Simulation summary

With HSE06 on r2SCAN geometries, we obtain for a Zn atom (neighbours O at 1.87, 1.93 and 2.04 Å; nearest metal Zn at 2.68 Å; 1.93 Å from the defect) at an O vacancy (charge +1; the missing O was bonded to 2 In and 2 Zn; nearest metals Zn at 1.8 Å, Zn at 1.9 Å, In at 2.0 Å, In at 2.4 Å and Ga at 3.7 Å) in In-Ga-Zn oxide (amorphous, 2:1:1 metal atomic ratio) (remark: not checked against measurements; a learned potential made the glass; it may ionize in a larger cell; the isotropic part lacks core polarization; this form is never the stable one in HSE06) an A_iso(⁶⁷Zn) of 115 MHz, a ⁶⁷Zn hyperfine principal value (smallest in magnitude) of 109 MHz, a principal ⁶⁷Zn hyperfine coupling constant of intermediate magnitude of 113 MHz and a largest-magnitude principal component of the zinc-67 hyperfine interaction of 124 MHz.
With HSE06 on r2SCAN geometries, we obtain for an O atom (bonded to 1 In and 2 Ga; 3.43 Å from the defect) at interstitial H (charge -1; as H on metal; nearest metals In at 1.8 Å, In at 1.9 Å, Ga at 2.7 Å, Ga at 3.2 Å and In at 3.4 Å) in In-Ga-Zn oxide (amorphous, 2:2:1 metal atomic ratio) (remark: such values missed their lab check; a learned potential made the glass; usually not the lowest form at this charge) a ¹⁷O quadrupolar coupling constant C_Q of 5.39 MHz.
With GGA-PBEsol, we obtain for Mo (space group Im-3m) (in tension along [221], other stresses relaxed) (remark: the same calculation in r2SCAN missed its lab check; in r2SCAN an instability sets in before the peak) an ideal tensile strength (first maximum of the true stress) of 34.1 GPa.
With scalar-relativistic LDA, we obtain for a free pair of neutral rubidium and xenon atoms (lowest electronic state found, relative to the separate atoms) (remark: not checked against measurements) a two-body interaction energy at 0.7 Å separation of 997.9 eV, a two-body interaction energy at 0.8 Å separation of 609.3 eV, a two-body interaction energy at 0.9 Å separation of 390.8 eV, a two-body interaction energy at 1 Å separation of 263.1 eV, a two-body interaction energy at 1.1 Å separation of 183.2 eV and a two-body interaction energy at 1.2 Å separation of 129.5 eV.
Calculations on PF3 adsorbed on Ru/Si-terminated CsCl-type RuSi(110) with detailed balance with unit sticking on RPBE//rev-vdW-DF2 (remark: the same calculation in rev-vdW-DF2 missed its lab check on binding energies) yield a log10 k_des (s⁻¹) at 200 °C of 7.2, a log10 k_des (s⁻¹) at 300 °C of 8.8 and a log10 k_des (s⁻¹) at 400 °C of 9.9.
Calculations on the gas-phase reaction WOCl4 + H2O → WOCl3(OH) + HCl with transition-state theory on ωB97M(2)//PBE0-D3(BJ) (remark: not checked against measurements; the barrier from the reactants' complex may be much higher) yield a lg(k′/s⁻¹) at 200 °C and 100 Pa coreactant partial pressure, pseudo-first-order of 0.7, a lg(k′/s⁻¹) at 300 °C and 100 Pa coreactant partial pressure, pseudo-first-order of 1.0 and a lg(k′/s⁻¹) at 400 °C and 100 Pa coreactant partial pressure, pseudo-first-order of 1.3.
With HISS, we obtain for missing O atom with N added, near the boundary of amorphous HfO2 on amorphous In2O3 (5.4 Å into the amorphous HfO2 from interface 1) (remark: one site in one model; not checked against measurements) an Eb(N) at constant q = 0 (vs. free N atom, Eb > 0 means bound) of 5.40 eV.
With ωB97M-V//ωB97X-D3(BJ), we obtain for the gas-phase reaction Hf(MeCp)2(CH3)2 + B(OH)(OSiH3)2 → Hf(OB(OSiH3)2)(MeCp)(CH3)2 + MeCpH (second reactant: a molecular model of boron's hydroxyl; surface modeled: silica; MeCpH: 1-methylcyclopentadiene) (remark: not checked against measurements; part of the path wasn't followed, so the barrier may be higher) an enthalpic barrier at 298 K from infinitely separated reactants along the singlet reaction path of 79.7 kJ mol⁻¹.
With r2SCAN + T-matrix and Boltzmann transport, we obtain for interstitial Cu in zinc-blende GeSi (space group F-43m) (ordered model, charge +1, no free-carrier scattering, 1e20 defects/cm³) (remark: this method missed its lab check on dopants that give free carriers; the real, disordered material conducts heat much less well; rough, as an atom is too loosely held to be harmonic) a κph at T = 200 K of 66.3 W m⁻¹ K⁻¹, a κph at T = 400 K of 39.5 W m⁻¹ K⁻¹ and a κph at T = 600 K of 29.6 W m⁻¹ K⁻¹.
Calculations on the gas-phase protolysis WOF4 + CH3OH → WO(CH3O)F3 + HF with CCSD(T)//ωB97X-D3(BJ) (remark: the same calculation in ωB97M-V missed its lab check on activation energies; the saddle lies below the separated products; its basis overbinds saddles with such heavy atoms, so the barrier is probably too low) yield an enthalpic barrier at 298 K from infinitely separated reactants along the singlet reaction path of -8.4 kJ mol⁻¹.
Calculations on F_{O} in monoclinic hafnia (space group P21/c) (threefold O site, charge -1, no free-carrier scattering, 1e20 defects/cm³, averaged over directions) with HSE06 (partly with r2SCAN force constants) + T-matrix and Boltzmann transport (remark: the same calculation in r2SCAN missed its lab check on dopants that give free carriers; the defect's scattering is probably a little low; the change in the bonds probably reaches beyond the atoms calculated; the host's anharmonic force constants fit less well than usual) yield a κph at T = 200 K of 17.6 W m⁻¹ K⁻¹, a κph at T = 400 K of 8.71 W m⁻¹ K⁻¹ and a κph at T = 600 K of 6.00 W m⁻¹ K⁻¹.
With ωB97X-D3(BJ), we obtain for the homogeneous gas reaction in which PtCl2(CO)2 oxidatively adds HCl to afford PtHCl3(CO)2 a Pt Hirshfeld charge (first reactant) of 0.33 e, a length of the reacting Cl–H bond in the second reactant of 1.28 angstrom, a BO_Mayer(Cl–H) of the reacting bond in reactant 2 of 0.99 and a Hirshfeld (stockholder) charge of chlorine in the second reactant of -0.13 e.
With HSE06 ΔSCF on r2SCAN+rVV10 geometries, we obtain for a Hf atom (in Cl3Hf; bonded to 3 Cl, and to 2 O of the surface) of the adsorbed product of the step HfCl4 → HfCl3* + Cl* on unfunctionalized (0001) face of hexagonal La2O3 (coverage 0.83 per nm²) (remark: its lab check passed, but had no case like this; its calibration, in a metal, may not carry over; the product may have lower forms; a little less sure, as it converged slowly; less sure for a transition metal in a compound) a Hf 4f7/2 core-level binding energy (CLBE, from the surface's pre-adsorption vacuum level, aligned to one measured peak) of 20.85 eV.
Calculations on the reaction Ni(cyclo[CCHCHCHCH])* → Ni* + cyclo[CCHCHCHCH]* on Ni-terminated δ-Ni2Si(100) (axes b < a < c) with optB88-vdW//rev-vdW-DF2 (remark: the same calculation in rev-vdW-DF2 missed its lab check; the saddle has no imaginary mode on a rigid slab) yield an activation energy from the adsorbed reactant of 0.64 eV.
With r²SCAN, we obtain for the 17 non-hydroxyl O atoms (those within 4 Å of the defect) at an O vacancy holding two H (charge +2; as one H on metal and a hydroxyl; the missing O was bonded to 2 Ga and 1 Zn; nearest metals Ga at 1.7 Å, Ga at 2.1 Å, Zn at 2.2 Å, Zn at 3.3 Å and Zn at 3.5 Å) in amorphous Ga-Zn mixed oxide with a molar Ga-to-Zn ratio of 1:1 (remark: not checked against measurements; a learned potential made the glass; without the cell's charged background, about 0.2 eV higher per unit of positive charge) a mean O 1s binding energy shift in the initial-state approximation, relative to the same atoms without the defect of 0.06 eV.
With transition-state theory with Eckart tunneling on CCSD(T)//ωB97X-D3(BJ), we obtain for the gas-phase abstraction pathway from WO2Cl2 + H to WO2Cl + HCl (remark: not checked against measurements; strong spin-orbit coupling is left out; its basis overbinds saddles with such heavy atoms, so the barrier is probably too low) a log₁₀ of the rate coefficient in cm³ molecule⁻¹ s⁻¹ at 100 °C in the high-pressure limit of -13.2, a log₁₀ of the rate coefficient in cm³ molecule⁻¹ s⁻¹ at 200 °C in the high-pressure limit of -12.6, a log₁₀ of the rate coefficient in cm³ molecule⁻¹ s⁻¹ at 300 °C in the high-pressure limit of -12.2 and a log₁₀ of the rate coefficient in cm³ molecule⁻¹ s⁻¹ at 400 °C in the high-pressure limit of -11.9.
With harmonic transition-state theory on rev-vdW-DF2, we obtain for Ni(CH2CHCH2)(CH2CHCH)(a) → Ni(CH2CHCH2)(a) + CH2CHCH(a), NiSi(111), Ni/Si termination (remark: this method missed its lab check on barriers) a log10(kf/s⁻¹) at 200 °C of 12.2, a log10(kf/s⁻¹) at 300 °C of 12.2, a log10(kf/s⁻¹) at 400 °C of 12.3 and a log10 of the reverse reaction rate per site in s⁻¹ at unit coverages and 300 °C of 7.8.
Calculations on Y-Nb co-doped m-ZrO2 (P21/c), 6.25 cat% Y and 6.25 cat% Nb (clamped to the polar phase's (001) plane at 0% biaxial strain, in its own lowest orientation, one quasi-random Zr28Y2Nb2O64 cell) with GGA-PBEsol (remark: not checked against measurements) yield a direction-averaged clamped-strain static permittivity of 21.5, an ε⊥ at constant strain (long axis ∥ film normal, twofold axis in the film plane) of 17.5, a tr(ε∞)/3 of 5.38, a lowest principal low-frequency permittivity at constant strain, electronic plus ionic of 17.2, a middle eigenvalue of the static dielectric tensor at fixed strain of 23.2 and a highest principal component of the static clamped-strain permittivity of 24.1.
Calculations on the gas-phase ion-pair formation e⁻ + Nb(O)Me → NbMe⁺ + O⁻ + e⁻ with PBE0-D3(BJ)//ωB97X-D3(BJ) (remark: not checked against measurements) yield a thermochemical threshold Eth(0 K) of 12.75 eV.
With transition-state theory on r2SCAN+rVV10, we obtain for the reaction HfCp(NMe2)3 → Hf(C5H5)(NMe2)2* + NMe2* (HfCp(NMe2)3 = (cyclopentadienyl)tris(dimethylamido)hafnium) on bare TiSi2 (C54) (001) (1.57 nm² cell, gas at 10 Pa) (remark: this method missed its lab check on sticking probabilities; a higher saddle may lie on the way; other bonds change too; the slab has a lower form) a log10 of the backward rate constant (s⁻¹) at 250 °C of 9.1.
Calculations on the reaction Rh(C2H4)2(acac)* → Rh(C2H4)(acac)* + C2H4* on Rh(211) (acac: acetylacetonate) with optB88-vdW//rev-vdW-DF2 (remark: this method puts whole depositions too far uphill) yield a ΔE_rxn (species adsorbed separately) of -1.40 eV.
Calculations on the gas-phase dissociative electron attachment e⁻ + Mo(C4H6)(CO) → Mo(CO)⁻ + 1,3-C4H6 (ligand: butadiene) with ωB97M-V//ωB97X-D3(BJ) (remark: not checked against measurements; a ground state's spin is unsure; spin-contaminated) yield a thermochemical threshold Eth(0 K) of 1.96 eV.
With LAK on r2SCAN geometries, we obtain for an O atom (bonded to 2 Ga and 1 Zn; 3.31 Å from the defect) at interstitial H (charge +1; as a hydroxyl; nearest metals Ga at 2.4 Å, Ga at 2.5 Å, In at 2.5 Å, In at 2.6 Å and Zn at 3.3 Å) in InGaZnO4 with an amorphous structure (remark: such values missed their lab check; a learned potential made the glass) a ¹⁷O quadrupolar coupling constant C_Q of 5.17 MHz.
With CCSD(T)//ωB97X-D3(BJ), we obtain for the gas-phase dissociation PH2(NEtMe) → PH(NEtMe) + H (remark: not checked against measurements) a bond strength (BDE, 0 K) of 3.13 eV.